compound, symmetry, system, observed, theory, remark, result
rhombohedral lithium metatantalate, "R-3c, No. 167", -, "LiTaO3 (hexagonal, R3c): formation enthalpy -1419.2 kJ/mol, or -2.9418 eV/atom (298 K)", PBE, -, enthalpy of formation -2.70 eV atom⁻¹
cubic Mg4TiSnO8, "F-43m, No. 216", -, -, PBEsol, -, average volume per atom 10.9 Å3/atom
yuanjiangite (AuSn), -, -, -, PBE+D3(BJ), -, θ_D from the mean sound velocity 164.8 K
orthorhombic Ag6AlBi, "Pmm2, No. 25", +0.75% uniaxial strain along [010], -, revPBE, -, theoretical VBM–CBM gap 0.00 eV
cubic CsPbF3, Pm-3m, -, -, HSE06@PBE, -, "theoretical direct gap E_g,dir 3.970 eV"
trigonal Ti3Ta3Ru4Cu2, "P-3m1, No. 164", -, -, optB86b-vdW, "doubtful: the average over energy may be far from the value at the Fermi level itself, and can even change the other way", density of states N(E) averaged over approximately E_F ± 0.4 eV 0.616 states/eV per atom
tetragonal CuAlSn, "I4mm, No. 107", -, -, r²SCAN+D3(BJ), -, density of states N(E) averaged over approximately E_F ± 0.2 eV 0.355 states/eV per atom; avg. Fermi velocity v_F 12.31 10⁵ m/s
cubic Yb3SnO, "Pm-3m, No. 221", on the lattice of Sr3SnO, -, LAK, 4f levels left out, theoretical VBM–CBM gap 0.00 eV